Simulation summary

| formula | system | method | remark | result |
|---|---|---|---|---|
| a shorted capacitor of polar (Pca21) Hf0.5Zr0.5O2 (001) between O-ended IrO2(100) electrodes | 6 cation planes thick, ordered alloy, rutile IrO2 strained to fit the film, abrupt single-domain model, polarization counted from cubic fluorite, polarity named as it started | r2SCAN+rVV10 | not checked against measurements; rough, as the film has no bulk-like middle; the film distorted out of its phase | out-of-plane zero-field polarization of the structure in the film's middle (counted from cubic fluorite) 10.0 μC/cm²; out-of-plane strain in the film's middle (relative to the bulk at the same in-plane lattice) 1.1 % |
| FE PbZr₀.₅Ti₀.₅O₃ (tetragonal, P4mm, (001) orientation) between the Rh-terminated faces of two RhAl(001) electrodes shorted together | 17 cation planes thick, ending in (Zr,Ti)O2, ordered alloy, CsCl-type RhAl strained to fit the film, abrupt single-domain model | r2SCAN+rVV10 | not checked against measurements; the electrode is strained by up to 5.2%; carriers spilled into the film in r2SCAN+rVV10, so barriers and fields reflect a pinned band edge, not the interface | out-of-plane zero-field polarization of the structure in the film's middle 74.2 μC/cm²; electric displacement field in the film's middle 71.8 μC/cm² |
| a shorted capacitor of wurtzite Zn0.67Mg0.33O (0001) between Pd(111) electrodes | 8 cation planes thick, ordered alloy with zigzag chains of the rarer cation, fcc Pd strained to fit the film, abrupt single-domain model | r2SCAN+rVV10 | not checked against measurements | out-of-plane zero-field polarization of the structure in the film's middle (counted from the layered hexagonal structure) 83.0 μC/cm²; out-of-plane strain in the film's middle (relative to the bulk at the same in-plane lattice) 0.0 %; mean out-of-plane polar cation-anion offset in the bulk 0.61 Å |